Simulation summary

Task: estimate the RPBE on r²SCAN+rVV10 geometries result for a ferroelectric Pca2_1 Hf0.5Zr0.5O2(001) film sandwiched between O-terminated RuO2(100) electrodes under short-circuit conditions (8 cation planes thick, ordered alloy, rutile RuO2 strained to fit the film, abrupt single-domain model, polarization counted from cubic fluorite, with 1/2 N added for each outermost cation at its top interface, at the top electrode) (remark: the same calculation in r2SCAN+rVV10 missed its lab check; sensitive to spin; includes any change in the interface's bonding).
Answer: Φn(P away from electrode) − Φn(P toward electrode) 0.01 eV

Task: estimate the RPBE on r²SCAN+rVV10 geometries result for a shorted capacitor of wurtzite Al0.67Sc0.33N (0001) between Ti-ended TiN(111) electrodes (8 cation planes thick, ordered alloy with zigzag chains of the rarer cation, rock-salt TiN strained to fit the film, single domain, with Mg in place of all the outermost cations at its top interface, at the top electrode) (remark: the same calculation in r2SCAN+rVV10 missed its lab check; the electrode is strained by up to 5.6%; an interface reacted; includes any change in the interface's bonding).
Answer: Φn(P away from electrode) − Φn(P toward electrode) 0.39 eV

Q: What does r²SCAN+rVV10 give for a metal-ferroelectric-metal stack of (001)-oriented Pca2_1 Hf0.5Zr0.5O2 and Ni(001) electrodes at zero bias (10 cation planes in the ordered alloy film, lattice mismatch taken up by straining the fcc nickel, sharp-interface monodomain model, polarization relative to the cubic fluorite parent) (remark: this method missed its lab check; includes any change in the interface's bonding)?
A: The Φn(P away from electrode) − Φn(P toward electrode) is -0.48 eV and the effective charge-screening length l_eff is -0.036 angstrom.

Task: estimate the RPBE on r²SCAN+rVV10 geometries result for a ferroelectric Pca2_1 Hf0.5Zr0.5O2(001) film sandwiched between N-terminated HfN(111) electrodes under short-circuit conditions (8 cation layers, ordered alloy, rock-salt HfN strained to match the film, abrupt interfaces, single domain, polarization referenced to cubic fluorite) (remark: the same calculation in r2SCAN+rVV10 missed its lab check; the electrode is strained by up to 5.3%; an electrode reconstructed; sensitive to spin; includes any change in the interface's bonding).
Answer: Φn(P away from electrode) − Φn(P toward electrode) 0.63 eV

Task: estimate the RPBE on r²SCAN+rVV10 geometries result for a shorted metal-ferroelectric-metal structure of Pca2_1 ZrO2(001) with W(110) as top and bottom electrodes (8 cation planes thick, bcc W strained to fit the film, abrupt single-domain model, polarization counted from cubic fluorite, with 1/2 F added for each outermost cation at its top interface, at the top electrode) (remark: the same calculation in r2SCAN+rVV10 missed its lab check; includes any change in the interface's bonding).
Answer: Φn(P away from electrode) − Φn(P toward electrode) -0.43 eV

Task: estimate the r²SCAN+rVV10 result for a shorted metal-ferroelectric-metal structure of Pca2_1 HfO2(001) with W(110) as top and bottom electrodes (8 cation planes thick, bcc W strained to fit the film, abrupt single-domain model, polarization counted from cubic fluorite, with 1/2 O removed for each outermost cation at its top interface, at the top electrode) (remark: this method missed its lab check; includes any change in the interface's bonding).
Answer: Φn(P away from electrode) − Φn(P toward electrode) 0.36 eV and effective charge-screening length l_eff 0.029 angstrom

Q: What does PBEsol with a finer k-mesh on r²SCAN+rVV10 geometries give for a ferroelectric Pca2_1 ZrO2(001) film sandwiched between Ti-terminated TiN(111) electrodes under short-circuit conditions (8 cation planes thick, rock-salt TiN strained to fit the film, abrupt single-domain model, polarization counted from cubic fluorite, with 1/2 O removed and 1/2 N added for each outermost cation at its top interface, at the top electrode) (remark: the same calculation in r2SCAN+rVV10 missed its lab check; a band edge is near the Fermi level in r2SCAN+rVV10, so carriers may spill into the film; electrons in the film probably pin an interface's barrier; includes any change in the interface's bonding)?
A: The Φn(P away from electrode) − Φn(P toward electrode) is 0.63 eV.

Task: estimate the LDA on r²SCAN+rVV10 geometries result for a shorted capacitor of wurtzite Al0.67Sc0.33N (0001) on Ti-ended TiN(111) and under W(110) (8 cation planes thick, ordered alloy with zigzag chains of the rarer cation, rock-salt TiN and bcc W strained to fit the film, abrupt single-domain model, at the top electrode) (remark: the same calculation in r2SCAN+rVV10 missed its lab check; the bottom electrode is strained by up to 5.6%; includes any change in the interface's bonding).
Answer: Φn(P away from electrode) − Φn(P toward electrode) -0.40 eV

Task: estimate the RPBE on r²SCAN+rVV10 geometries result for a shorted capacitor of polar (Pca21) ZrO2 (111) between Ru(0001) electrodes (6 cation planes thick, hcp Ru strained to fit the film, abrupt single-domain model, polarization counted from cubic fluorite, with 1 O removed for each outermost cation at its top interface, at the top electrode) (remark: the same calculation in r2SCAN+rVV10 missed its lab check; includes any change in the interface's bonding).
Answer: Φn(P away from electrode) − Φn(P toward electrode) 0.19 eV

Q: What does RPBE on r²SCAN+rVV10 geometries give for a ferroelectric Pca2_1 ZrO2(001) film sandwiched between C-terminated TaC(111) electrodes under short-circuit conditions (8 cation layers, rock-salt TaC strained to match the film, abrupt interfaces, single domain, polarization referenced to cubic fluorite) (remark: the same calculation in r2SCAN+rVV10 missed its lab check; an electrode reconstructed; includes any change in the interface's bonding)?
A: The Φn(P away from electrode) − Φn(P toward electrode) is -0.37 eV.

Task: estimate the LDA on r²SCAN+rVV10 geometries result for a shorted metal-ferroelectric-metal structure of Pca2_1 ZrO2(111) with Re(0001) as top and bottom electrodes (6 cation layers thick, hcp Re strained to match the film, abrupt interfaces, single domain, polarization relative to cubic fluorite) (remark: the same calculation in r2SCAN+rVV10 missed its lab check; includes any change in the interface's bonding).
Answer: Φn(P away from electrode) − Φn(P toward electrode) 0.17 eV

Q: What does PBEsol with a finer k-mesh on r²SCAN+rVV10 geometries give for a w-Al0.67Sc0.33N(0001) capacitor (Mo(110) electrodes, shorted, V = 0) (8 cation planes thick, ordered alloy with zigzag chains of the rarer cation, bcc Mo strained to fit the film, abrupt single-domain model, with 1/3 N added for each outermost cation at its top interface, at the bottom electrode) (remark: the same calculation in r2SCAN+rVV10 missed its lab check; an electrode reconstructed; includes any change in the interface's bonding)?
A: The Φn(P away from electrode) − Φn(P toward electrode) is -0.34 eV.

Task: estimate the TASK on r²SCAN+rVV10 geometries result for a ferroelectric Pca2_1 Hf0.5Zr0.5O2(001) film sandwiched between Ti-terminated TiN(111) electrodes under short-circuit conditions (8 cation planes thick, ordered alloy, rock-salt TiN strained to fit the film, abrupt single-domain model, polarization counted from cubic fluorite, with 1/6 O added for each outermost cation at its top interface, at the bottom electrode) (remark: the same calculation in r2SCAN+rVV10 missed its lab check; sensitive to spin; includes any change in the interface's bonding).
Answer: Φn(P away from electrode) − Φn(P toward electrode) 0.66 eV

Task: estimate the r²SCAN+rVV10 result for a shorted capacitor of polar (Pca21) Hf0.5Zr0.5O2 (001) between W(110) electrodes (8 cation planes thick, ordered alloy, bcc W strained to fit the film, abrupt single-domain model, polarization counted from cubic fluorite, with Mg in place of all the outermost cations and 1 O removed for each outermost cation at its top interface, at the top electrode) (remark: this method missed its lab check; includes any change in the interface's bonding).
Answer: Φn(P away from electrode) − Φn(P toward electrode) 0.37 eV and effective charge-screening length l_eff 0.029 angstrom

Q: What does TASK on r²SCAN+rVV10 geometries give for a shorted metal-ferroelectric-metal structure of Pca2_1 Hf0.5Zr0.5O2(001) with Ag(111) as top and bottom electrodes (8 cation planes in the ordered alloy film, lattice mismatch taken up by straining the fcc silver, sharp-interface monodomain model, polarization relative to the cubic fluorite parent) (remark: the same calculation in r2SCAN+rVV10 missed its lab check; includes any change in the interface's bonding)?
A: The Φn(P away from electrode) − Φn(P toward electrode) is -0.62 eV.

Task: estimate the PBEsol on r²SCAN+rVV10 geometries result for a w-Al0.86Sc0.14N(0001) capacitor (Al(111) electrodes, shorted, V = 0) (8-cation-layer monodomain film, zigzag-chain ordering of the minority cation, abrupt interfaces, face-centered cubic aluminum strained to match) (remark: the same calculation in r2SCAN+rVV10 missed its lab check; an electrode reconstructed; includes any change in the interface's bonding).
Answer: Φn(P away from electrode) − Φn(P toward electrode) -0.22 eV

Q: What does r²SCAN+rVV10 give for a shorted metal-ferroelectric-metal structure of Pca2_1 Hf0.5Zr0.5O2(001) with Mo(110) as top and bottom electrodes (8 cation planes thick, ordered alloy, bcc Mo strained to fit the film, single domain, polarization counted from cubic fluorite, with Ge in place of all the outermost cations at its top interface, at the bottom electrode) (remark: this method missed its lab check; an interface reacted; includes any change in the interface's bonding)?
A: The Φn(P away from electrode) − Φn(P toward electrode) is 0.05 eV and the effective charge-screening length l_eff is 0.005 angstrom.

Q: What does PBEsol with a finer k-mesh on r²SCAN+rVV10 geometries give for the short-circuited CoSi2/o-ZrO2/CoSi2 heterostructure (polar Pca2_1 phase, Si-terminated electrodes, all layers (001)-oriented) (monodomain ferroelectric 8 cation layers thick, CoSi2 (CaF2 structure) constrained to its in-plane lattice, abrupt interfaces, polarization with respect to Fm-3m fluorite) (remark: the same calculation in r2SCAN+rVV10 missed its lab check; includes any change in the interface's bonding)?
A: The Φn(P away from electrode) − Φn(P toward electrode) is -0.08 eV.

Task: estimate the RPBE on r²SCAN+rVV10 geometries result for a w-AlN(0001) capacitor (Pt(111) electrodes, shorted, V = 0) (8 cation planes thick, fcc Pt strained to fit the film, abrupt single-domain model, with 1/3 H added for each outermost cation at its top interface, at the bottom electrode) (remark: the same calculation in r2SCAN+rVV10 missed its lab check; an electrode reconstructed; includes any change in the interface's bonding).
Answer: Φn(P away from electrode) − Φn(P toward electrode) 0.02 eV

Task: estimate the PBEsol on r²SCAN+rVV10 geometries result for a shorted capacitor of polar (Pca21) HfO2 (111) between Ni(111) electrodes (6 cation planes thick, fcc Ni strained to fit the film, abrupt single-domain model, polarization counted from cubic fluorite) (remark: the same calculation in r2SCAN+rVV10 missed its lab check; includes any change in the interface's bonding).
Answer: Φn(P away from electrode) − Φn(P toward electrode) -0.03 eV

Q: What does LDA on r²SCAN+rVV10 geometries give for a wurtzite Al0.86Sc0.14N(0001) capacitor with N-terminated MoN(0001) electrodes under short-circuit boundary conditions (MoN of NiAs structure type constrained to the film's in-plane cell, ordered alloy 8 cationic layers thick with minority cations along zigzag chains, one domain, sharp interfaces) (remark: the same calculation in r2SCAN+rVV10 missed its lab check; an electrode reconstructed; sensitive to spin; includes any change in the interface's bonding)?
A: The Φn(P away from electrode) − Φn(P toward electrode) is -0.66 eV.

Task: estimate the PBEsol with a finer k-mesh on r²SCAN+rVV10 geometries result for a shorted capacitor of wurtzite Al0.67Sc0.33N (0001) on Mo(110) and under Al(111) (8 cation planes thick, ordered alloy with zigzag chains of the rarer cation, bcc Mo and fcc Al strained to fit the film, abrupt single-domain model, at the top electrode) (remark: the same calculation in r2SCAN+rVV10 missed its lab check; an electrode reconstructed; includes any change in the interface's bonding).
Answer: Φn(P away from electrode) − Φn(P toward electrode) -0.06 eV

Q: What does RPBE on r²SCAN+rVV10 geometries give for a shorted metal-ferroelectric-metal structure of Pca2_1 HfO2(111) with Ru(0001) as top and bottom electrodes (6 cation planes thick, hcp Ru strained to fit the film, abrupt single-domain model, polarization counted from cubic fluorite, with 1/2 O removed and 1/2 F added for each outermost cation at its top interface, at the top electrode) (remark: the same calculation in r2SCAN+rVV10 missed its lab check; includes any change in the interface's bonding)?
A: The Φn(P away from electrode) − Φn(P toward electrode) is -0.32 eV.

Q: What does PBEsol on r²SCAN+rVV10 geometries give for a wurtzite Ga0.67Sc0.33N(0001) capacitor with B-terminated ZrB2(0001) electrodes under short-circuit boundary conditions (ZrB2 of AlB2 structure type constrained to the film's in-plane cell, ordered alloy 8 cationic layers thick with minority cations along zigzag chains, one domain, sharp interfaces) (remark: the same calculation in r2SCAN+rVV10 missed its lab check; includes any change in the interface's bonding)?
A: The Φn(P away from electrode) − Φn(P toward electrode) is -0.89 eV.